At the DFT (PBEsol) level, CaPtAs2O8 in C2/m (+2% biaxial strain in the (001) plane) shows a static dielectric constant of 11.5. According to r2SCAN meta-GGA, ordered Zn$_{1.5}$Cd$_{0.5}$OS in C2 (+3% biaxial strain in the (001) plane, other dimensions held) (remark: doubtful) has a static dielectric constant of 11.3. Experimentally, B2O3 (amorphous) has a static permittivity of 3.2 (trace sodium oxide impurity). At the DFT (PBEsol) level, boron oxide-II shows a static dielectric constant of 6.3. At the r2SCAN+D3(BJ)-ATM level, calcium tellurate (CaTeO$_4$) in P2/c shows a static dielectric constant of 10.3. According to DFT (PBEsol), MgCdHgS$_3$ in Imm2 (remark: doubtful) has a static dielectric constant of 11.4. At the DFT (PBEsol) level, Li3Tl2Br5 in C2/m (+0.5% biaxial strain in the (001) plane) shows a static dielectric constant of 15.1. At the r2SCAN meta-GGA level, ordered Cs$_{0.5}$Na$_{0.5}$MgSb$_{0.75}$As$_{0.25}$ in I4mm (remark: doubtful) shows a static dielectric constant of 15.3. According to r2SCAN meta-GGA, ordered Hg$_{0.2}$Zn$_{0.8}$S in I$\bar{4}$ has a static dielectric constant of 10.3. Experimentally, BaNb2O6 (hexagonal) has a static permittivity of 42 (ceramic, at microwave frequencies). At the DFT (PBEsol) level, barium metaniobate (BaNb$_2$O$_6$) in Pbam shows a static dielectric constant of 81.2. At the r2SCAN+D3(BJ) level, Mg3Sb2O8 in R-3m shows a static dielectric constant of 9.9. According to r2SCAN meta-GGA, Cd$_2$PAt in I$\bar{4}$2d (remark: doubtful) has a static dielectric constant of 12.9. At the r2SCAN+D4 level, Na$_3$Ba$_2$CaP$_2$Bi in Amm2 (remark: doubtful) shows a static dielectric constant of 22.9.